First-principles data

reaction Mo((CH3)3CN)2Cl2* → Mo((CH3)3CN)2Cl* + Cl* on Mo(110) precovered with 11.4 Si per nm², supercell area of 1.75 nm² | RPBE//rev-vdW-DF2 (remark: the surface itself rearranges; the clean surface's value is doubtful) | transition-state energy relative to that on the clean surface, both referenced to the gas phase 2.31 eV
reaction Ru(cymene)(chd)* → Ru(chd)* + cymene* on Ru(0001) precovered with 3.8 NH per nm², 1.59 nm² cell, chd: 1,3-cyclohexadiene, cymene: p-cymene | RPBE//rev-vdW-DF2 (remark: the clean surface's value is doubtful; DFT didn't follow the whole path; the saddle is mainly another motion than the bond's breaking; it binds differently on the clean surface) | transition-state energy relative to that on the clean surface, both referenced to the gas phase 0.81 eV
transfer of one hydrogen atom from CH3OH* to the surface, leaving CH3O*, on Ir(211) initially covered with 1.6 EtCp groups/nm², supercell area of 1.82 nm² | rev-vdW-DF2 (remark: this method missed its lab check on clean surfaces' barriers; the clean surface's cell may differ in width) | transition-state energy relative to that on the clean surface, both referenced to the gas phase -0.01 eV
reaction Ta(CH3)3Cl2* → Ta(CH3)2Cl2* + CH3* on Si-terminated TaSi2(10-12) precovered with 6.5 CH3 per nm², supercell area of 1.53 nm² | optB88-vdW//rev-vdW-DF2 (remark: the same calculation in rev-vdW-DF2 missed its lab check on clean surfaces' barriers; the surface itself rearranges; the layer rearranges into a higher form than its reference, and a lower one may exist; it binds differently on the clean surface) | transition-state energy relative to that on the clean surface, both referenced to the gas phase 1.63 eV